Simulation summary

crystal & space group & case & functional & remark & κ$_{L}$ (300 K, defect IFC perturbation only) [W/(m K)] \\
\hline
4H-silicon carbide & P6$_{3}$mc & Ti substituting for C, 4H polytype, hexagonal C site, charge state +2, Ti relaxed off-center, resembling a vacancy-interstitial pair, free-carrier scattering neglected, defect concentration 1×10²⁰ cm⁻³, directionally averaged & r²SCAN + T-matrix and Boltzmann transport & this method missed its lab check on dopants that give free carriers; the defect's scattering is probably a little low & 175 \\